Calculated properties

With PBEsol (partly with r²SCAN force constants) + T-matrix and Boltzmann transport, we obtain for zinc-site gold (Au(Zn)) in ZnInGaO₄ in R3m (ordered structure, charge state +1, phonon-carrier scattering neglected, defect concentration 1×10²⁰ cm⁻³, directionally averaged) (remark: the same calculation in r2SCAN missed its lab check on dopants that give free carriers; the defect's scattering is probably a little low; the real, disordered material conducts heat much less well) a lattice thermal conductivity at 300 K (with only the defect's force-constant change) of 19.4 W/(m K).
With RPBE//r²SCAN+rVV10, we obtain for the reaction I(g) → I(surface) on initially unpassivated RuAl(110) with iodine adsorbed to an areal density of 8.0 atoms/nm² (cell area 1.00 nm²) (remark: r2SCAN+rVV10 missed its lab check; r2SCAN+rVV10's magnetism here may be an artefact) a mean reaction energy (from zero up to this coverage) of -1.99 eV.
Calculations on CoCp2 adsorbed on bare NiSi(010), in the setting Pnma, whose b is the shortest axis (coverage 0.89 per nm², intact) with r²SCAN+rVV10 (remark: partly dissociated, with a bond stretched by over 18%; the thin slab distorts; the surface is metastable, as it has a lower form) yield a net Bader charge on the adsorbate of -1.19 e, a work function change on adsorption of -0.59 eV and a magnitude of the adsorbate's Hirshfeld spin moment of 0.95 μB.
Calculations on Al–Gd co-doped polar o-phase ZrO₂ (Pca2_1) with Al on 3.12% and Gd on 3.12% of cation sites, compensated by vacancies on 1.56% of O sites (unstressed, one Zr₃₀AlGdO₆₃ SQS, uniform polarization inversion, SA-type oxygen displacement across the cation planes, Pbcm structure on the path) with DFT-r2SCAN (remark: not checked against measurements) yield a switching barrier of 128.9 meV per formula unit, an energy of the reversed state relative to the start, with the dopants left in place of -0.4 meV per formula unit and a spontaneous polarization (half the charge switched along c) of 71.4 μC/cm².
With rev-vdW-DF2, we obtain for BuNH2 adsorbed on Mo(110), with half a layer of O in threefold hollows (2×1) (molecularly adsorbed at 0.89 per nm²) (remark: not checked against measurements) an adsorption energy (negative if bound) of -1.46 eV.
With r²SCAN+rVV10, we obtain for wurtzite GaN alloyed with Ca and Zr at 4.17% and 4.17% of the cation sites, respectively (unstressed single-domain crystal, disorder represented by a single Ga₄₄Ca₂Zr₂N₄₈ quasirandom cell) (remark: not checked against measurements) a piezoelectric constant e33 of 1.02 C/m², a piezoelectric constant e31 of -0.47 C/m², a piezoelectric constant e15 of -0.32 C/m² and a piezoelectric constant e31,f of a clamped film of -0.79 C/m².
With ωB97M-V/SMD//B3LYP-D4, we obtain for the aqueous cleavage of the Si-F bond of Si(OH)3-F by H3PO4 (3 further explicit waters, etchant at 1 mol/L, associative path) (remark: this method missed its lab check; the change with temperature is unreliable) a Gibbs energy barrier at 80 °C (largest rise from the reactants or any minimum reached first) of 82.1 kJ/mol, a log10 of the Eyring rate per bond in s⁻¹ (80 °C, 1 mol/L of etchant) of 0.7, a Gibbs energy barrier at 160 °C (largest rise from the reactants or any minimum reached first) of 100.6 kJ/mol and a log10 of the Eyring rate per bond in s⁻¹ (160 °C, 1 mol/L of etchant) of 0.8.
With PBEsol on HSE06 geometries, we obtain for a vacancy of Hf next to a vacancy of O in HfSiO4 in I41/amd (charge -3, spin 1/2, about Cs symmetry, nucleus: O with 1 Si at 1.63 Å and 2 Hf at 2.19 to 2.28 Å, 1.63 Å from the atom with the most spin) an isotropic ¹⁷O hyperfine coupling a of -74.7 MHz, an axial ¹⁷O hyperfine coupling b (A∥ = a + 2b) of -14.4 MHz and a net spin on the atom (in its Voronoi cell) of 0.095 electrons.
With DFT-PBEsol, we obtain for a single Ir adatom at a B step (with a triangular microfacet) of Ru(0001) a distance to the nearest Ru atom (at the step's foot) of 2.49 Å, a Bader charge (at the step's foot) of -0.37 e and a magnitude of its Hirshfeld spin moment (at the step's foot) of 0.00 μB.
Calculations on Zn on Si's site in alpha-quartz SiO2 in P3221 (net spin 2 μB at charge +2 and 1 μB at charge +1) with HISS (remark: it has rearranged away from the named sites; the same atoms are lower as another defect; the spin is unsure; the carrier changes its orbital on the way; a real capture probably passes through an excited state; such barriers missed their lab check, and real ones can be far lower) yield a Marcus capture barrier (hole capture at charge +1) of 0.11 eV.
With DFT-HSE06, we obtain for N-decorated O vacancy near the interface of amorphous SiO₂ on amorphous InGaZnO₄ (z = 0.7 Å into amorphous InGaZnO₄, with z = 0 at interface 2) (remark: one site in one model; a lower structure may be missing; not checked against measurements) a passivation reaction energy (negative if exothermic) exchanging atoms with N2 molecules (Fermi level at mid-gap of amorphous InGaZnO4) of 2.95 eV and a passivation reaction energy (negative if exothermic) from NH3, releasing 3/2 H2 (Fermi level at mid-gap of amorphous InGaZnO4) of 4.06 eV.
Calculations on the surface reaction CCN_ads → C2_ads + N_ads on RhAl(110), Al/Rh termination with harmonic transition-state theory on optB88-vdW//rev-vdW-DF2 (remark: the same calculation in rev-vdW-DF2 missed its lab check on barriers) yield a log10 of the forward rate constant in s⁻¹ (200 °C) of -8.5, a log10 of the forward rate constant in s⁻¹ (300 °C) of -4.9, a log10 of the forward rate constant in s⁻¹ (400 °C) of -2.4 and a log10 of the backward rate constant in s⁻¹ (300 °C, per site at unit coverages) of -4.8.
With HSE06 on r²SCAN geometries, we obtain for O on As's site at the antiphase boundary on (110) in InAs in F4̄3m (translated along the interface relative to the ideal geometry, total charge +1) (remark: not checked against measurements; an electronic state is unsure; the reference site may not be converged; the charge may not stay on the guest; may be too low, as whole planes slid) a segregation energy (on the site nearest the fault plane, negative if bound) of 0.368 eV and a segregation energy (on the lowest site near the fault, negative if bound) of -0.273 eV.
Calculations on *SiH₃SiH₂SiH₂ → *SiH₃SiH₂ + *SiH₂ on the Si-terminated (110) facet of Mo₃Si with rev-vdW-DF2 (remark: further bonds break past the saddle) yield a Si-Si distance in the transition state (breaking bond) of 2.68 Å, a magnitude of the transition state's imaginary frequency (rigid slab) of 70 cm-1, a net Bader charge on the adsorbate in the transition state of -0.57 e and a zero-point correction to the forward barrier of -0.06 eV.
Calculations on one added water molecule (whole or as two hydroxyls) in amorphous In-Zn oxide (In:Zn = 1:2) (at a site beside a void where it rests at charge 0 as two hydroxyls, with O bonded to Zn at 2.02 Å, In at 2.15 Å, In at 2.26 Å, and O bonded to Zn at 2.01 Å, Zn at 2.04 Å, In at 2.16 Å, Fermi level at the conduction band minimum, against water vapour) with HISS (remark: a learned potential made the glass; not checked against measurements, and a related check on crystals missed; without dispersion; one site in one model) yield a formation energy (charge 0) of -1.06 eV.
With PW6B95-D3(BJ)//ωB97X-D3(BJ), we obtain for the intermediate complex on the reactant side of the transition state for the gas-phase insertion WO₂Cl₂ + SiF₂ → WO₂(SiClF₂)Cl (total electron spin 0) (remark: not checked against measurements) an enthalpy at 298 K relative to the separated reactants of -47.8 kJ/mol.
Calculations on H2 adsorbed on a full inhibitor layer of acetic acid (bound by AcOH + OH* → C2H3O2* + H2O; 5.4 per nm²) on amorphous Al2O3 with 7.2 OH per nm² (1.11 nm² cell, gas at 10 Pa) with transition-state theory on optB88-vdW//r²SCAN+rVV10 (remark: r2SCAN+rVV10 missed its lab check on layers' densities and losses; one patch of a glass that a learned potential made; the reference surface relaxed to a lower form; the slab has a lower form) yield a log10 of the equilibrium fractional coverage by the intact molecule, ignoring reactions (250 °C) of -7.5.
With r²SCAN+rVV10, we obtain for lone indium adatom on suspended monolayer 1H-MoSe₂ with one Mo and three of its coordinating Se atoms missing, cut from the upper surface (relaxed adsorption geometry, approach from above) a Bader charge of In of 0.49 e, a Hirshfeld moment of In of 0.06 μB, a net spin moment of 1 μB and a shortest In-Mo distance of 3.25 Å.
With ωB97M-V/SMD//B3LYP-D4 with no outer waters, we obtain for [AlF₃(OH)]⁻ dissolved in water (tetrahedral geometry, singlet state) a HOMO energy of -11.035 eV, a LUMO energy (may be a diffuse state) of 0.696 eV, a continuum solvation energy of -244.1 kJ/mol and a dipole moment (about the center of mass) of 2.35 D.
Calculations on the gas-phase dissociative ionization e⁻ + AuCl(PMe3) → Au(PMe3) + Cl⁺ + 2 e⁻ with ωB97M-V//ωB97X-D3(BJ) (remark: not checked against measurements) yield a thermochemical threshold energy at 0 K of 17.70 eV.
Calculations on gaseous SbF2⁻ (singlet, anion of: antimony difluoride) with ωB97M-V//ωB97X-D3(BJ) yield an electronic energy of the triplet relative to the singlet of 0.31 eV.
With rev-vdW-DF2, we obtain for HfCl₄ on the bare rhodium (111) surface (molecularly adsorbed at 1.01 per nm²) a shortest bond from adsorbate Hf to surface Rh of 2.50 Å.
With r²SCAN+rVV10, we obtain for initially bare monoclinic ZrO2(-111), after adsorbing 6.8 HCl per nm² (1.33 nm² cell) (remark: a rebuilt layer, which a real surface needn't reach) a number of broken back bonds in the cell of 6.
Calculations on ethylenediamine-assisted hydrolysis of the Si–N bond in the silicon nitride cluster model Si(OH)₃-NH₂ in aqueous solution (extra explicit waters: 3, etchant: 1 M, mechanism: associative) with PBE0-D3(BJ)/SMD//B3LYP-D4 (remark: this method missed its lab check; the change with temperature is unreliable; ωB97M-V's Si-N barriers are far below those from measured etch rates) yield a log10 of the Eyring rate per bond in s⁻¹ (80 °C, 1 mol/L of etchant) of 5.5.
With rev-vdW-DF2, we obtain for the band of the symmetric Mo-O stretch of O bonded to Mo (one mode per cell) at the reacting site after the step O-H* + MoO2Cl2 → O-MoO2Cl* + HCl on Ge(100)-(2×1), with one OH and one H on each dimer, and every OH on the same side of the row (1.3 nm² cell) (remark: the product may have lower forms) a harmonic wavenumber of 960 cm-1.
With PBE0-D4//rev-vdW-DF2, we obtain for solid Zn(bipy)(acac)2 (P212121 molecular crystal, primitive cell of 4 formula units) (remark: the same calculation in rev-vdW-DF2 missed its lab check on differences between like compounds) a static sublimation energy (no vibrations) of 172.4 kJ/mol, a sublimation enthalpy at 298 K (estimated as the static energy minus 2RT) of 167.5 kJ/mol and a D4 dispersion part of the static sublimation energy of 157.9 kJ/mol.
With RPBE ΔSCF on r²SCAN+rVV10 geometries, we obtain for a Cl atom (bonded to Hf) of intact adsorbed HfCp2Cl2 on adsorbate-free Cu(111) (areal coverage of 1.14 per square nanometer) (remark: its lab check passed, but had no case like this; the hole is probably overscreened in this small cell; a charge-transfer final state, so the main line may lie higher) a core-level Cl 2p3/2 binding energy (from the Fermi level, calibrated to one measured line) of 199.09 eV.
With ωB97M-V/SMD//B3LYP-D4, we obtain for the intermediate in the aqueous cleavage of the Si-C bond of Si(OH)3-CH3 (a cluster model of a low-k organosilicate) by HF (3 further explicit waters, etchant at 1 mol/L, associative path; at this point: adduct) a Si-C Wiberg bond order (bond to the leaving group) of 0.77, an intrinsic atomic orbital charge on the central Si of 1.82 e, an intrinsic atomic orbital charge on the leaving C of -0.92 e and a Si-F Wiberg bond order (new bond) of 0.45.
With DFT-PBEsol, we obtain for antipolar orthorhombic (Pbca) ZrO2 with Sb on 18.8% of the cation sites and compensating vacancies on 4.69% of the O sites (stress-free, one quasi-random Zr26Sb6O61 cell) (remark: not checked against measurements; a more distorted form of the stress-free antipolar phase is lower) a shortest edge of the pseudocubic cell of 5.071 Å, a middle edge of the pseudocubic cell of 5.132 Å and a longest edge of the pseudocubic cell of 5.280 Å.
With r²SCAN+rVV10//rev-vdW-DF2, we obtain for SiBr2Cl2 adsorbed on Si-terminated C54-TiSi2(111) (remark: the same calculation in rev-vdW-DF2 missed its lab check) an adsorption energy (negative if bound) of -0.45 eV and a formation energy (against HCl(g), SiH4(g), HBr(g) and H2(g)) of -3.67 eV.
Calculations on an O atom (bonded to 2 Al at 1.70 to 1.77 Å with an angle of 133°; 2.2 Å from the defect's centre; 2.2 Å into the amorphous Al2O3 from the interface) at an O vacancy (charge 0; 0.4 Å into the amorphous Al2O3 from the interface) in a stack of amorphous Al2O3 on amorphous InGaZnO4 with HSE06 ΔSCF (remark: atoms' shifts narrowly missed their lab check; one small model of the interface; includes a wider rearrangement of the stack; the band offset between the layers probably has the wrong sign; not converged with the cell's size) yield a core-level O 1s binding-energy shift (relative to the mean line inside the amorphous InGaZnO4 without the defect) of -0.54 eV.
Calculations on germanium-site tin (Sn(Ge)) in cristobalite-like GeSe₂ in I4̄2d with DFT-HSE06 (remark: a charge may not be stable; the host's gap may be too narrow) yield a transition level above valence band (0/-2) of 2.21 eV and a transition level below conduction band (0/-2) of 0.26 eV.